DFT results

r²SCAN gives an ordered alloy with indium at a site fraction x = 1/4 on the gallium sublattice of GaN (gallium nitride) (No. 186) (wurtzite structure, neutral Ga3InN4 cell of symmetry P3m1, In fills whole (0001) planes, in shear on (10-10) along [-12-10], other stresses relaxed) a shortest Ga–N bond length at peak stress among bonds present in the unstrained crystal of 1.92 angstrom, a maximum Ga–N bond length at peak stress (bonds as defined in the unstrained crystal) of 2.08 angstrom, a shortest In–N bond length at peak stress among bonds present in the unstrained crystal of 2.09 angstrom and a maximum In–N bond length at peak stress (bonds as defined in the unstrained crystal) of 2.17 angstrom.